LAK predicts that Al6CaPd (P4/mmm) (-2.4% biaxial strain in the (001) plane) has an atomic volume of 19.1 Å3/atom.
r2SCAN predicts that CuMnPtSc (F-43m) has an atomic volume of 15.8 Å3/atom.